tetragonal RuTiPb2O6 (P4/mmm)
functional: MS2
electronic density of states near the Fermi level (within about 0.2 eV): 0.418 states/eV per atom